bare Mo(110) slab, surface Mo atom (bonded to 10 Mo, and to 2 C of the adsorbate; 0.1 Å above the adsorbate-free surface's top heavy atom; one of 2 alike) beside intact adsorbed (benzene)(1,3-cyclohexadiene)ruthenium, coverage 0.89 × 10¹⁴ cm⁻² by r2SCAN ΔSCF on r2SCAN+rVV10 geometries (remark: its lab check passed, but had no case like this; partly dissociated, with a bond stretched by over 18%) -> core-level Mo 3d5/2 binding energy (from the Fermi level, calibrated to one measured line) 227.67 eV, core-level Mo 3d5/2 binding-energy shift (relative to the substrate's own line) -0.22 eV, initial-state part of the Mo 3d5/2 shift (relative to the substrate's own line) -0.17 eV, final-state (screening) part of the Mo 3d5/2 shift (relative to the substrate's own line) -0.05 eV